Calculated properties

* W(110) (clean surface), bis(dimethylamino)dimethylsilane adsorbed, 1.13 nm² of surface per supercell: r2SCAN+rVV10 shortest distance from the molecule's N to the surface's W 2.38 Å, elongation of the molecule's most stretched Si-N bond on adsorption 5 %, net Bader charge of the adsorbed molecule -0.11 e